[r²SCAN+rVV10] NpOI (P4/nmm, #129): total magnetic moment per atom = 0.00 Bohr magnetons per atom
[r2SCAN meta-GGA] Sr5Zn2Al (I4/mcm, #140): total magnetic moment per atom = 0.04 Bohr magnetons per atom
[r2SCAN meta-GGA] HfMoMn (Imma): total magnetic moment per atom = 0.00 Bohr magnetons per atom
[r2SCAN meta-GGA] ScHf5Fe6 (Immm, #71): total magnetic moment per atom = 0.00 Bohr magnetons per atom
[r²SCAN+U] fairfieldite (Ca2Mn(PO4)2·2H2O): total magnetic moment per atom = 0.00 Bohr magnetons per atom
[r2SCAN meta-GGA] RbF2 (I4/mmm): total magnetic moment per atom = 0.00 Bohr magnetons per atom
[r²SCAN+U] BaLa5Cr5TiO18 (P3, #143): total magnetic moment per atom = 0.00 Bohr magnetons per atom
[r2SCAN meta-GGA] Y2CoGa (Amm2, #38): total magnetic moment per atom = 0.19 Bohr magnetons per atom
[r2SCAN meta-GGA] Y5Pd2Zn (I4/mcm): total magnetic moment per atom = 0.09 Bohr magnetons per atom
[r2SCAN meta-GGA] HfVGa (I4/mmm, #139): total magnetic moment per atom = 0.00 Bohr magnetons per atom
[r²SCAN+U] K4YNp3O12 (C2/m, #12): total magnetic moment per atom = 0.10 Bohr magnetons per atom
[r2SCAN meta-GGA] ScZr2Fe (Pnma): total magnetic moment per atom = 0.00 Bohr magnetons per atom
[r²SCAN+rVV10] PaTe2Cl2 (C2/m): total magnetic moment per atom = 0.00 Bohr magnetons per atom
[r2SCAN meta-GGA] Rb2CdPu3O12 (P1, #1): total magnetic moment per atom = 0.11 Bohr magnetons per atom
[r2SCAN meta-GGA] Sc5Ir (C2/m, #12): total magnetic moment per atom = 0.00 Bohr magnetons per atom
[r2SCAN meta-GGA] La12Co6Ga (Im-3, #204): total magnetic moment per atom = 0.04 Bohr magnetons per atom